With PBEsol, we obtain for the band of the O-H stretch of weakly hydrogen-bonded OH bonded to Si (the lower in wavenumber of 2 such; one mode per cell) at the reacting site before the step O-H* + Hf(NEtMe)4 → O-Hf(NEtMe)3* + HNEtMe on α-cristobalite SiO2(101) with 4.9 single silanols per nm² (1.6 nm² cell) (remark: not checked against measurements; rough, from few k-points) an in-plane infrared intensity I<sub>x</sub> + I<sub>y</sub> per cell of 540 km/mol.